When a C atom (bonded to 3 H and C; one of 2 alike) of intact adsorbed AlMe2(OiPr) on dried a-SiO2 slab with a free OH coverage of 1.4 nm⁻² and strained Si exposed at the surface (areal coverage of 0.69 per square nanometer) is calculated with PBEsol ΔSCF on r²SCAN+rVV10 geometries (remark: not checked against measurements; one small patch, and a learned potential made the glass; the surface is metastable, as it has a lower form; at best metastable, as a reacted form is lower), the shift in carbon 1s binding energy from that of carbon bonded to 3 H and one C in gaseous dimethylaluminium isopropoxide is 0.52 eV.